Relaxed structures from a DFT study of Si on As's site at the As core of the 30° Shockley partial in AlAs (F-43m)

They can include metastable forms and reference structures, such as a clean host or a free molecule. Learned potentials proposed many of the starting structures, and made any amorphous part.

The defect in the dipole's cell (Al288As287Si, charge -3), relaxed in r2SCAN:
576
Lattice="21.4726 -19.6914 0.9582 20.3661 19.6914 -0.876 0 0 16.0645" pbc="T T T"
As 12.509 9.409 -0.381
Al 14.844 10.221 -0.257
Al 28.775 10.252 -0.309
As 17.216 6.136 -0.211
As 24.189 6.135 -0.177
Al 19.537 6.95 -0.176
Al 26.501 6.955 -0.23
As 19.515 9.409 -0.187
As 26.47 9.407 -0.231
Al 21.837 10.23 -0.18
As 14.872 12.688 -0.229
Al 17.205 13.505 -0.152
Al 24.162 13.515 -0.17
Al 24.258 3.68 -0.122
As 21.842 12.687 -0.141
As 17.263 15.965 -0.061
As 24.191 15.968 -0.089
Al 15.211 0.389 0.021
Al 22.086 0.401 0.023
Al 19.596 16.802 -0.035
Al 26.904 -2.863 0.221
Al 12.999 -2.911 0.263
As 29.34 -6.953 0.381
As 31.689 -3.598 0.369
Al 10.758 -6.298 0.467
Al 31.669 -6.086 0.471
As 10.777 -3.908 0.463
As 8.408 -7.007 0.6
Al 6.141 -2.87 0.72
Al 34.045 -2.821 0.827
As 6.167 -0.412 0.928
Al 3.93 0.426 0.989
As 41.225 -0.425 1.074
Al 38.945 0.411 1.134
As 34.208 -0.376 1.228
As 4.231 2.882 1.22
Al 6.614 3.65 1.299
As 6.655 6.128 1.387
Al 34.543 3.75 1.483
As 34.585 6.197 1.524
Al 9.004 6.914 1.544
As 11.435 2.789 1.646
As 32.233 3.022 1.637
Al 11.343 10.257 1.603
As 9.589 -0.63 1.707
As 13.703 6.125 1.699
Al 29.955 7.013 1.659
As 29.942 9.451 1.679
Al 13.748 3.652 1.767
Al 27.721 3.686 1.828
As 20.712 6.137 1.839
As 27.663 6.144 1.772
Al 16.03 6.944 1.783
Al 23.027 6.955 1.831
As 16.02 9.409 1.763
As 22.999 9.411 1.823
Al 18.348 10.226 1.819
Al 25.316 10.235 1.784
As 25.313 12.686 1.82
As 30.078 -0.429 1.918
As 18.465 2.863 1.881
As 25.42 2.86 1.893
Al 20.775 3.679 1.897
As 18.363 12.686 1.857
Al 20.689 13.51 1.876
Al 23.058 16.807 1.938
As 23.258 -0.42 2.042
Al 11.776 0.344 2.004
Al 18.63 0.407 2.035
Al 25.56 0.404 2.005
As 20.733 15.968 1.962
As 16.352 -0.421 2.061
As 18.744 -16.816 2.213
Al 21.064 -15.986 2.177
As 21.082 -3.691 2.182
Al 16.443 -2.876 2.194
Al 23.395 -2.875 2.182
As 21.138 -13.524 2.25
Al 16.527 -12.688 2.312
Al 23.466 -12.706 2.261
As 16.532 -10.235 2.338
As 23.489 -10.243 2.284
Al 18.844 -9.42 2.288
Al 25.82 -9.435 2.33
As 18.824 -6.964 2.271
As 25.811 -6.971 2.296
Al 14.19 -6.168 2.337
Al 21.138 -6.148 2.251
As 14.159 -3.72 2.276
As 28.096 -3.69 2.269
Al 30.418 -2.832 2.305
Al 32.21 0.67 2.303
Al 28.139 -6.15 2.365
Al 9.608 -2.986 2.406
As 30.494 -10.287 2.463
Al 11.909 -9.475 2.457
As 11.908 -7.051 2.473
As 32.837 -6.95 2.511
Al 7.261 -6.171 2.623
Al 35.181 -6.163 2.727
As 7.276 -3.731 2.691
As 35.235 -3.701 2.818
Al 37.591 -2.889 2.916
Al 7.578 0.318 2.871
As 2.773 -0.421 2.968
Al 0.509 0.42 3.03
As 37.804 -0.434 3.128
Al 35.508 0.369 3.224
As 7.831 2.783 3.292
As 35.659 2.851 3.45
Al 10.199 3.562 3.6
As 10.182 6.064 3.579
Al 33.432 7.011 3.552
As 12.512 9.413 3.635
Al 31.142 3.832 3.678
As 31.102 6.263 3.667
Al 12.506 6.929 3.684
Al 28.783 10.262 3.702
As 14.957 2.855 3.815
As 28.887 2.863 3.825
As 17.217 6.136 3.806
As 24.193 6.139 3.838
Al 19.538 6.951 3.841
Al 26.503 6.968 3.783
As 19.519 9.41 3.829
As 26.475 9.42 3.783
Al 14.846 10.229 3.76
Al 21.841 10.232 3.836
As 14.869 12.697 3.79
Al 24.17 13.52 3.841
As 21.947 2.859 3.917
Al 17.273 3.674 3.87
Al 24.252 3.681 3.893
As 21.849 12.69 3.872
Al 17.204 13.509 3.869
As 24.21 15.975 3.915
As 26.692 -0.42 4.045
Al 15.145 0.398 4.032
Al 22.083 0.403 4.037
Al 28.993 0.385 3.963
As 17.259 15.97 3.966
Al 19.596 16.804 3.987
As 12.873 -0.436 4.088
As 19.785 -0.415 4.061
As 22.209 -16.809 4.176
Al 17.594 -15.996 4.237
Al 24.552 -15.987 4.188
As 17.602 -3.69 4.216
As 24.577 -3.696 4.212
Al 19.904 -2.871 4.179
Al 26.897 -2.868 4.245
As 17.668 -13.531 4.304
As 24.624 -13.521 4.269
Al 19.984 -12.707 4.267
Al 26.97 -12.726 4.34
As 26.996 -10.251 4.35
As 20.002 -10.245 4.293
Al 22.323 -9.428 4.29
As 15.349 -6.966 4.348
As 22.309 -6.968 4.267
Al 24.631 -6.155 4.29
Al 17.655 -6.144 4.28
Al 12.974 -2.89 4.265
Al 15.371 -9.416 4.356
Al 29.333 -9.435 4.448
As 29.344 -6.953 4.396
As 10.709 -3.765 4.449
As 31.702 -3.592 4.381
As 13.065 -10.24 4.463
Al 10.734 -6.193 4.462
Al 31.673 -6.084 4.485
As 8.412 -6.99 4.611
Al 6.163 -2.859 4.732
Al 34.08 -2.854 4.831
As 6.259 -0.401 4.859
Al 3.99 0.417 4.948
Al 32.276 0.67 4.892
As 41.207 -0.422 5.116
Al 38.915 0.408 5.178
As 4.251 2.875 5.221
As 34.409 -0.446 5.266
Al 6.637 3.626 5.293
As 6.665 6.112 5.386
Al 34.565 3.754 5.48
As 34.595 6.2 5.534
Al 9.008 6.913 5.556
Al 11.344 10.257 5.62
As 11.432 2.803 5.679
As 32.276 3 5.656
As 13.704 6.13 5.718
Al 29.951 7.036 5.691
As 29.938 9.476 5.704
As 9.463 -0.555 5.786
Al 13.743 3.658 5.793
Al 27.714 3.696 5.817
As 27.661 6.156 5.785
Al 16.031 6.946 5.8
Al 23.026 6.955 5.847
As 16.024 9.411 5.777
As 22.999 9.411 5.84
Al 18.352 10.227 5.834
Al 25.316 10.237 5.802
As 25.311 12.688 5.836
As 18.458 2.862 5.901
As 25.414 2.864 5.905
Al 20.772 3.676 5.915
As 20.71 6.135 5.856
As 18.373 12.688 5.871
Al 20.7 13.514 5.89
Al 23.086 16.812 5.949
As 30.273 -0.364 5.962
Al 18.592 0.405 6.049
Al 25.529 0.406 6.032
As 20.755 15.973 5.973
As 16.293 -0.412 6.078
As 23.237 -0.423 6.062
Al 11.64 0.348 6.069
As 18.738 -16.818 6.231
Al 21.062 -15.989 6.195
As 21.078 -3.692 6.199
Al 16.416 -2.867 6.211
Al 23.39 -2.877 6.2
As 21.139 -13.526 6.268
Al 16.534 -12.684 6.326
Al 23.467 -12.707 6.278
As 23.493 -10.242 6.3
Al 18.846 -9.418 6.305
Al 25.824 -9.429 6.344
As 18.824 -6.963 6.287
As 25.821 -6.962 6.311
Al 21.137 -6.149 6.268
As 14.121 -3.69 6.295
As 28.122 -3.669 6.282
Al 30.449 -2.795 6.318
As 16.535 -10.232 6.353
Al 14.172 -6.141 6.354
Al 28.151 -6.136 6.379
As 30.496 -10.289 6.477
Al 11.89 -9.41 6.474
As 11.867 -6.963 6.489
As 32.835 -6.95 6.528
Al 9.553 -2.855 6.451
Al 7.256 -6.167 6.638
As 7.266 -3.733 6.708
Al 35.178 -6.163 6.754
As 35.224 -3.699 6.859
Al 37.577 -2.882 6.942
Al 7.548 0.366 6.89
As 2.86 -0.415 6.968
Al 0.573 0.414 7.035
As 37.754 -0.423 7.181
Al 35.459 0.432 7.307
As 7.807 2.821 7.324
As 35.659 2.891 7.476
Al 10.182 3.578 7.621
As 10.178 6.075 7.599
Al 33.428 7.008 7.555
Al 31.119 3.767 7.667
As 31.111 6.216 7.67
Al 12.505 6.93 7.704
As 12.513 9.414 7.652
Al 28.779 10.281 7.723
As 14.947 2.855 7.838
As 28.852 2.887 7.83
As 17.213 6.135 7.823
Al 26.503 6.967 7.802
As 19.518 9.411 7.846
As 26.475 9.423 7.801
Al 14.848 10.225 7.776
As 14.877 12.691 7.804
Al 29.025 0.437 7.913
As 21.949 2.86 7.934
Al 17.265 3.672 7.891
Al 24.256 3.683 7.91
As 24.192 6.141 7.856
Al 19.535 6.95 7.858
Al 21.841 10.234 7.853
As 21.852 12.693 7.89
Al 17.211 13.507 7.881
Al 24.174 13.523 7.862
As 24.215 15.98 7.941
As 26.727 -0.411 8.03
As 17.274 15.967 7.972
Al 19.611 16.803 7.997
As 12.794 -0.421 8.14
As 19.771 -0.417 8.067
Al 15.088 0.398 8.071
Al 22.071 0.402 8.053
As 22.225 -16.812 8.186
Al 24.568 -15.995 8.194
As 17.591 -3.69 8.223
As 24.585 -3.691 8.224
Al 19.895 -2.872 8.191
Al 17.604 -15.988 8.258
As 17.671 -13.526 8.32
As 24.631 -13.528 8.28
Al 19.988 -12.705 8.284
Al 26.975 -12.729 8.34
As 20.007 -10.244 8.307
Al 22.327 -9.426 8.305
As 22.313 -6.966 8.28
Al 24.636 -6.151 8.304
Al 17.648 -6.145 8.29
Al 12.938 -2.869 8.303
Al 26.906 -2.862 8.253
As 26.997 -10.254 8.359
Al 15.366 -9.415 8.367
As 15.341 -6.964 8.354
As 29.341 -6.954 8.412
As 31.69 -3.6 8.401
As 13.056 -10.235 8.457
Al 29.332 -9.436 8.461
Al 10.699 -6.11 8.504
Al 31.67 -6.087 8.503
As 10.641 -3.66 8.513
As 8.401 -6.971 8.635
Al 6.177 -2.876 8.759
Al 34.045 -2.822 8.86
As 6.342 -0.418 8.898
Al 4.054 0.412 8.981
As 41.25 -0.425 9.108
Al 38.964 0.41 9.169
As 4.253 2.877 9.241
As 34.204 -0.378 9.261
Al 6.618 3.67 9.313
As 6.658 6.145 9.402
Al 34.543 3.75 9.51
As 34.586 6.197 9.544
Al 9.006 6.926 9.577
Al 11.346 10.26 9.637
As 11.402 2.79 9.696
As 32.234 3.023 9.667
As 13.696 6.119 9.738
Al 29.956 7.025 9.689
As 29.939 9.466 9.708
Al 13.724 3.642 9.815
As 27.665 6.15 9.802
Al 16.024 6.94 9.818
As 16.02 9.407 9.796
Al 25.315 10.238 9.819
As 30.077 -0.43 9.948
As 18.457 2.86 9.916
As 25.421 2.862 9.923
Al 20.77 3.676 9.93
Al 27.722 3.691 9.858
As 20.709 6.135 9.872
Al 23.025 6.955 9.864
As 22.999 9.412 9.857
Al 18.348 10.226 9.851
As 18.369 12.688 9.889
As 25.312 12.69 9.859
Al 20.696 13.514 9.908
Al 25.561 0.405 10.033
As 20.75 15.973 9.994
Al 23.081 16.813 9.972
As 16.297 -0.417 10.083
As 23.259 -0.421 10.064
Al 18.591 0.403 10.056
As 18.754 -16.818 10.243
Al 21.075 -15.991 10.206
As 21.081 -3.692 10.207
Al 16.41 -2.871 10.222
Al 23.395 -2.876 10.211
Al 11.59 0.342 10.166
As 21.144 -13.528 10.281
Al 16.528 -12.688 10.34
Al 23.471 -12.71 10.29
As 23.492 -10.246 10.315
Al 18.846 -9.42 10.317
As 18.824 -6.964 10.295
As 25.813 -6.972 10.326
Al 21.138 -6.149 10.279
As 14.116 -3.696 10.305
As 28.097 -3.691 10.301
Al 30.419 -2.832 10.337
Al 32.207 0.671 10.334
As 16.533 -10.235 10.361
Al 25.823 -9.436 10.357
Al 28.141 -6.151 10.396
Al 14.171 -6.144 10.365
As 30.496 -10.279 10.495
Al 11.89 -9.416 10.472
As 11.867 -6.973 10.481
As 32.839 -6.947 10.543
Al 9.566 -2.853 10.628
Al 7.258 -6.164 10.67
Al 35.183 -6.162 10.76
As 7.269 -3.728 10.75
As 35.238 -3.699 10.849
Al 37.595 -2.889 10.946
As 2.86 -0.412 10.978
Al 0.569 0.414 11.048
Al 7.481 0.397 10.964
As 9.637 -0.531 11.234
As 37.807 -0.433 11.154
Al 35.509 0.37 11.252
As 7.771 2.853 11.335
As 35.661 2.852 11.477
Al 10.162 3.571 11.642
As 10.171 6.073 11.616
Al 33.43 7.01 11.565
Al 31.141 3.831 11.707
As 31.101 6.263 11.694
Al 12.499 6.926 11.722
As 12.511 9.411 11.669
Al 28.781 10.256 11.738
As 17.213 6.133 11.84
Al 26.502 6.965 11.815
As 26.472 9.416 11.816
Al 14.844 10.228 11.793
As 14.869 12.697 11.822
As 14.952 2.843 11.853
As 21.948 2.858 11.946
As 28.887 2.862 11.855
Al 17.264 3.671 11.906
Al 24.252 3.68 11.923
As 24.192 6.137 11.869
Al 19.534 6.948 11.874
As 19.516 9.408 11.861
Al 21.838 10.231 11.869
As 21.847 12.689 11.907
Al 17.205 13.51 11.899
Al 24.167 13.52 11.882
Al 28.992 0.384 11.993
As 17.261 15.971 11.996
As 24.206 15.975 11.963
Al 19.599 16.805 12.014
As 19.789 -0.418 12.067
As 26.69 -0.421 12.073
Al 15.146 0.384 12.103
Al 22.085 0.401 12.056
As 22.222 -16.813 12.205
Al 24.563 -15.994 12.214
As 17.6 -3.694 12.228
As 24.577 -3.698 12.241
Al 19.902 -2.873 12.201
As 12.877 -0.433 12.186
Al 17.598 -15.997 12.265
As 17.669 -13.531 12.332
As 24.63 -13.526 12.297
Al 19.986 -12.709 12.296
As 20.003 -10.246 12.321
Al 22.325 -9.429 12.319
As 22.309 -6.969 12.296
Al 24.632 -6.157 12.321
Al 17.654 -6.147 12.301
Al 12.96 -2.883 12.332
Al 26.897 -2.869 12.275
Al 26.97 -12.718 12.363
As 26.996 -10.245 12.378
Al 15.371 -9.419 12.377
As 15.349 -6.971 12.359
As 29.344 -6.95 12.429
As 31.703 -3.59 12.413
As 13.063 -10.241 12.455
Al 29.333 -9.432 12.481
Al 10.733 -6.203 12.539
Al 31.674 -6.082 12.518
As 10.704 -3.787 12.575
As 8.408 -6.999 12.654
Al 6.163 -2.868 12.791
Al 34.081 -2.853 12.862
As 6.261 -0.407 12.945
Al 32.274 0.67 12.922
Al 4 0.417 13.023
As 41.221 -0.42 13.122
Al 38.925 0.409 13.197
As 34.408 -0.444 13.294
As 4.236 2.88 13.266
Al 6.6 3.677 13.338
As 6.652 6.149 13.424
Al 34.565 3.755 13.506
As 34.593 6.2 13.553
Al 9.003 6.921 13.594
As 11.4 2.771 13.696
As 32.275 3.001 13.686
Al 29.949 7.022 13.722
As 29.939 9.458 13.734
Al 11.343 10.259 13.653
Al 13.718 3.631 13.822
Al 27.712 3.69 13.848
As 13.695 6.111 13.752
As 27.658 6.147 13.816
Al 16.021 6.937 13.832
As 16.018 9.404 13.81
Al 25.309 10.223 13.836
As 18.467 2.861 13.929
As 25.412 2.86 13.935
Al 20.776 3.677 13.946
As 20.71 6.134 13.887
Al 23.025 6.95 13.878
As 22.993 9.404 13.872
Al 18.346 10.222 13.866
As 18.366 12.683 13.903
As 25.299 12.67 13.875
Al 20.691 13.51 13.923
As 30.271 -0.364 13.993
As 20.739 15.969 14.007
Al 23.065 16.81 13.988
As 16.371 -0.427 14.095
As 23.236 -0.425 14.087
Al 18.643 0.405 14.072
Al 25.528 0.403 14.06
Al 21.066 -15.99 14.223
As 21.078 -3.693 14.223
Al 16.441 -2.881 14.238
Al 23.39 -2.878 14.228
Al 11.54 0.301 14.164
As 18.741 -16.817 14.26
As 21.14 -13.526 14.298
Al 23.469 -12.708 14.307
As 23.493 -10.243 14.331
Al 18.845 -9.419 14.332
As 18.822 -6.964 14.312
As 25.82 -6.964 14.345
Al 21.136 -6.149 14.296
As 14.157 -3.725 14.315
As 28.121 -3.668 14.314
Al 30.449 -2.795 14.35
Al 16.533 -12.686 14.353
As 16.533 -10.234 14.377
Al 25.824 -9.431 14.378
Al 14.191 -6.17 14.381
Al 28.15 -6.136 14.412
As 30.494 -10.282 14.513
Al 11.908 -9.476 14.49
As 11.909 -7.054 14.498
As 32.835 -6.948 14.56
Al 9.573 -2.958 14.637
Al 7.244 -6.194 14.679
Al 35.178 -6.162 14.785
As 7.252 -3.769 14.762
As 35.223 -3.698 14.889
Al 37.576 -2.88 14.97
As 2.816 -0.416 15.004
Al 7.394 0.384 15.02
Al 0.541 0.418 15.062
As 37.754 -0.42 15.201
Si 9.543 -0.613 15.258
Al 35.459 0.436 15.334
As 7.76 2.846 15.352
As 35.656 2.895 15.506
Al 10.16 3.554 15.638
As 10.171 6.06 15.632
Al 33.434 6.985 15.588
Al 31.118 3.761 15.7
As 31.111 6.207 15.702
Al 12.498 6.923 15.732
Al 29.023 0.434 15.946
As 14.963 2.845 15.859
As 28.85 2.883 15.863
Al 17.272 3.674 15.916
As 21.952 2.858 15.966
As 12.974 -0.462 16.106
As 19.795 -0.418 16.104
As 26.722 -0.412 16.063
As 22.212 -16.81 16.223
Al 24.554 -15.988 16.236
Al 19.909 -2.874 16.224
Al 17.602 -15.986 16.288
As 24.625 -13.523 16.316
Al 19.985 -12.704 16.314
As 20.003 -10.242 16.339
Al 22.324 -9.426 16.336
As 22.309 -6.965 16.312
Al 17.658 -6.151 16.323
Al 24.633 -6.152 16.337
As 17.609 -3.698 16.255
As 24.581 -3.692 16.256
As 17.668 -13.523 16.352
Al 26.97 -12.727 16.389
As 26.995 -10.252 16.4
Al 15.371 -9.43 16.399
As 15.354 -6.98 16.386
As 13.066 -10.266 16.491
Al 29.331 -9.435 16.497
